formula	case	theory	remark	E − E_Pca2_1 [meV per formula unit]
yttrium–germanium co-doped tetragonal ZrO2 (P42/nmc), on 6.25% and 3.12% of cation sites respectively, with 1.56% of O sites vacant as compensation	stress-free, one quasi-random Zr29Y2GeO63 cell	LDA	the same calculation in r2SCAN+rVV10 missed its lab check	-44.2
(Gd, Ta)-codoped t-ZrO2 (P42/nmc) with dopants on 12.5% and 12.5% of cation sites, respectively	stress-free, one quasi-random Zr24Gd4Ta4O64 cell	r²SCAN	the same calculation in r2SCAN+rVV10 missed its lab check	-18.4
antipolar orthorhombic (Pbca) HfO2 with Sc on 3.12% of the cation sites and F on 1.56% of the anion sites	stress-free, one quasi-random Hf31ScO63F cell	r²SCAN+rVV10	not checked against measurements	-18.5
ZrO2 in the tetragonal P42/nmc structure with Sc replacing 6.25% of the cations and F replacing 3.12% of the anions	stress-free, one quasi-random Zr30Sc2O62F2 cell	HSE06 on r²SCAN+rVV10 geometries	the same calculation in r2SCAN+rVV10 missed its lab check	37.5